* hexagonal YGaO3 (P6_3cm, hexagonal), Ti_Y (site 1 of 2), on 1 of 6 sublattice sites: SevenNet-0 (machine-learned potential) substitution energy 1.9 eV
* In2Ga3P2As3 (Cm, monoclinic), Ge_In (next to 3 As and 1 P), on 1 of 6 sublattice sites: WC (remark: doubtful: it includes the strain energy of another functional's geometry) substitution energy 0.7 eV